DFT results

Within rSCAN, ordered MgS0.5Se0.5 (P4/mmm) (remark: doubtful: it includes the strain energy of another functional's geometry) is found to have a total-energy difference E − E(ordered Pmmn) of 10.68 meV/atom.

Within LDA, MnNb4Ru (Pmma) (remark: doubtful: it includes the strain energy of another functional's geometry) is found to have a total-energy difference E − E(ordered Pmmn) of 4.050 meV/atom.